Formula & Space group & Method & Result \\
\hline
Mo$_2$WTe$_2$Se$_2$S$_2$ & P3m1, #156 & r²SCAN+rVV10 & average volume of tungsten atoms by Bader partitioning 13.6 Å^3; average volume of molybdenum atoms by Bader partitioning 14.5 Å^3; average volume of tellurium atoms by Bader partitioning 29.1 Å^3; average volume of selenium atoms by Bader partitioning 24.3 Å^3; average volume of sulfur atoms by Bader partitioning 23.8 Å^3 \\
Fe$_2$LuSi$_2$ & I4/mmm, #139 & DFT-r2SCAN & 5d orbital population per Lu atom (occupied states) 2.4; occupied Lu 5d band center relative to the Fermi level -3.23 eV; 4f orbital population per Lu atom (occupied states) 14; occupied Lu 4f band center relative to the Fermi level -4.69 eV; 3d orbital population per Fe atom (occupied states) 6.8; occupied Fe 3d band center relative to the Fermi level -2.84 eV \\